Calculated properties

a ferroelectric o-phase (Pca21) Hf0.5Zr0.5O2 (001) layer between two grounded W (110) contacts (8 cation planes thick, ordered alloy, bcc W strained to fit the film, abrupt single-domain model, polarization counted from cubic fluorite, with 1/6 O removed for each outermost cation at its top interface, polarized toward the top interface) was studied in LDA on r2SCAN+rVV10 geometries (remark: not checked against measurements; includes any change in the interface's reconstruction), where its uncorrected energy cost of removing oxygen from the stoichiometric interface, with O2 at 0 K as reference equals 5.03 eV per O removed.